formula  space group  case  functional  remark  result
CuAl6  I4/mmm  -  TM  -  density of electronic states g(E) within roughly 0.2 eV on either side of the Fermi level 0.354 states/eV per atom
FeGa2Al6  -  (10-10)-oriented slab, about 12 Å thick (on the ordered crystal's own axes), with In for the outermost Al  PBEsol  -  density of electronic states g(E) within roughly 0.2 eV on either side of the Fermi level 0.370 states/eV per atom; spin polarisation near the Fermi level 2.75 %; maximum site-projected spin moment 0.474 μ_B
Ca2PdAu  -  (110)-oriented slab, about 10 Å thick  HSE06  -  density of electronic states g(E) within roughly 0.2 eV on either side of the Fermi level 0.331 states/eV per atom
MgY3Ir2RhZn2  Amm2  (010) surface, 18.5 Å film  HSE06  -  density of electronic states g(E) within roughly 0.2 eV on either side of the Fermi level 0.361 states/eV per atom
Y5PtTe4(110) surface  I4/mmm, #139  6.0 Å film  vdW-DF-cx  -  density of electronic states g(E) within roughly 0.2 eV on either side of the Fermi level 0.830 states/eV per atom
Au5Cu4  I4/mmm, #139  -  SG4  -  density of electronic states g(E) within roughly 0.2 eV on either side of the Fermi level 0.281 states/eV per atom
Ba2NiCu(11-20) surface  R3m, #160  6.4 Å film  HSE06  -  density of electronic states g(E) within roughly 0.2 eV on either side of the Fermi level 0.429 states/eV per atom
Cr3C2(110) surface  Cmcm, #63  5.3 Å film  HSE06  -  density of electronic states g(E) within roughly 0.2 eV on either side of the Fermi level 0.371 states/eV per atom
TiWCu(100) surface  P4/nmm, #129  7.8 Å film  PBEsol  -  density of electronic states g(E) within roughly 0.2 eV on either side of the Fermi level 0.960 states/eV per atom
BaSr2Mg2In2(11-20) surface  R-3m, #166  5.2 Å film  SG4  -  density of electronic states g(E) within roughly 0.2 eV on either side of the Fermi level 0.846 states/eV per atom
EuHg3(0001) surface  P6_3/mmc, #194  7.6 Å film  r²SCAN  not the ground state; doubtful  density of electronic states g(E) within roughly 0.2 eV on either side of the Fermi level 0.712 states/eV per atom
Sc6Zr2Ag  -  (10-10) film, about 15 Å thick (on the ordered crystal's own axes), with Hf for the outermost Sc  PBEsol  -  density of electronic states g(E) within roughly 0.2 eV on either side of the Fermi level 1.548 states/eV per atom
ScIn2Se4  R-3m, #166  nanosheet, 2 layers  rev-vdW-DF2  -  density of electronic states g(E) within roughly 0.2 eV on either side of the Fermi level 0.564 states/eV per atom
Mg3Hf2(11-20) surface  R-3m, #166  7.9 Å film  HSE06  doubtful  density of electronic states g(E) within roughly 0.2 eV on either side of the Fermi level 0.678 states/eV per atom
Cr3Ru  P4/mmm, #123  -  r2SCAN+rVV10  doubtful  density of electronic states g(E) within roughly 0.2 eV on either side of the Fermi level 0.880 states/eV per atom; avg. Fermi velocity vF 2.181 10⁵ m/s; spin polarisation near the Fermi level 76.63 %; maximum site-projected spin moment 2.365 μ_B
Au8Cu(001) surface  I4/mmm, #139  3.9 Å film  r²SCAN  doubtful  density of electronic states g(E) within roughly 0.2 eV on either side of the Fermi level 0.310 states/eV per atom
EuPdGe3  I4mm, #107  -  PBEsol  doubtful  density of electronic states g(E) within roughly 0.2 eV on either side of the Fermi level 0.677 states/eV per atom; spin polarisation near the Fermi level 47.55 %
Sc4Zr  I4/m  (110) surface, 5.1 Å film  HSE06  -  density of electronic states g(E) within roughly 0.2 eV on either side of the Fermi level 1.512 states/eV per atom
AgSn4Sb5  I4/mmm, #139  -  r2SCAN+SOC  -  density of electronic states g(E) within roughly 0.2 eV on either side of the Fermi level 0.478 states/eV per atom
ScZrRuAg(110) surface  P4mm, #99  6.7 Å film  HSEsol+SOC  -  density of electronic states g(E) within roughly 0.2 eV on either side of the Fermi level 0.550 states/eV per atom
Ba3Ag2Sn2(010) surface  C2/m, #12  9.9 Å film  r²SCAN  -  density of electronic states g(E) within roughly 0.2 eV on either side of the Fermi level 0.572 states/eV per atom
SrAu2Al2(100) surface  I4/mmm, #139  4.3 Å film  v2-sregTM  -  density of electronic states g(E) within roughly 0.2 eV on either side of the Fermi level 0.844 states/eV per atom
LaTi2Ga4(100) surface  I4/mmm, #139  10.3 Å film  vdW-DF3-opt2  -  density of electronic states g(E) within roughly 0.2 eV on either side of the Fermi level 1.105 states/eV per atom
NiCu  R-3m, #166  -  r2SCAN+rVV10  -  density of electronic states g(E) within roughly 0.2 eV on either side of the Fermi level 0.915 states/eV per atom; avg. Fermi velocity vF 3.271 10⁵ m/s; spin polarisation near the Fermi level -66.57 %; maximum site-projected spin moment 0.691 μ_B
CePd2Si2  -  (100) film, about 8 Å thick  r²SCAN  -  density of electronic states g(E) within roughly 0.2 eV on either side of the Fermi level 0.733 states/eV per atom; spin polarisation near the Fermi level 19.05 %; maximum site-projected spin moment 1.026 μ_B
ZrCoSi(100) surface  Pnma, #62  16.0 Å film  vdW-DF-cx  -  density of electronic states g(E) within roughly 0.2 eV on either side of the Fermi level 0.758 states/eV per atom
Zr2PtPdGa2(11-20) surface  P-6m2, #187  11.2 Å film  r²SCAN  -  density of electronic states g(E) within roughly 0.2 eV on either side of the Fermi level 0.671 states/eV per atom
InSn  Pmmn  (001) surface, 6.7 Å film  r2SCAN+SOC  -  density of electronic states g(E) within roughly 0.2 eV on either side of the Fermi level 0.321 states/eV per atom
MgY8S4(101) surface  I4/m, #87  11.0 Å film  SOGGA  -  density of electronic states g(E) within roughly 0.2 eV on either side of the Fermi level 0.897 states/eV per atom
ZrAg2(100) surface  I4/mmm, #139  8.8 Å film  LDA  -  density of electronic states g(E) within roughly 0.2 eV on either side of the Fermi level 0.786 states/eV per atom
MnFe(11-20) surface  P-6m2, #187  8.5 Å film  N12  doubtful  density of electronic states g(E) within roughly 0.2 eV on either side of the Fermi level 1.219 states/eV per atom; spin polarisation near the Fermi level 1.97 %; maximum site-projected spin moment 2.801 μ_B
SrPtGa3(100) surface  Cmcm, #63  9.4 Å film  HSE06  doubtful  density of electronic states g(E) within roughly 0.2 eV on either side of the Fermi level 0.344 states/eV per atom